tetragonal Pd2Mg4Ca (space group No. 136); r2SCAN; density of states within about 0.4 eV of the Fermi level: 0.401 states/eV per atom
rhombohedral Ta3SrO6 (space group No. 160), neutral point defect V(Ta), 50-atom cell; HSE06; density of states within about 0.4 eV of the Fermi level: 0.247 states/eV per atom
monoclinic NiTi5Zr2Si8 (space group No. 6), neutral point defect O(i), 32-atom cell; vdW-DF-cx; density of states within about 0.4 eV of the Fermi level: 0.487 states/eV per atom
cubic In4Ni4Co4Zr3Hf (space group No. 215); LDA; density of states within about 0.4 eV of the Fermi level: 0.826 states/eV per atom; spin polarisation near the Fermi level: -5.23 %; largest spin moment on one atom: 0.365 μB